{"formula": "interstitial N at the Σ5(310)[001] STGB in CsCl-type RuAl", "case": "1.18 solute atoms per nm²", "xc": "RPBE", "remark": "not checked against measurements", "E_seg (best site, relative to the matching site in bulk RuAl, negative if bound) [eV]": -0.72}